First-principles data

HSE run on vacant O site near the junction of SiO2 with the (001) surface of Si, 0.2 Å deep on the Si side of interface 2, 2 Si bonds at the site (remark: one site in one model) finished: net magnetic moment (spin only) in charge state +2 = 0.00 μB, closest Si–Si distance across the vacancy at charge +2 = 4.24 angstrom